First-principles data

Within r²SCAN+SOC, ZnRh2Mn [Fm-3m, #225] is found to have an orbital moment μL of Mn with magnetisation parallel to [1 1 −1] of 0.024 μB, an orbital moment μL of Rh with magnetisation parallel to [1 1 −1] of -0.009 μB, an orbital moment μL of Mn with magnetisation parallel to [1 −1 0] of 0.026 μB and an orbital moment μL of Rh with magnetisation parallel to [1 −1 0] of 0.005 μB.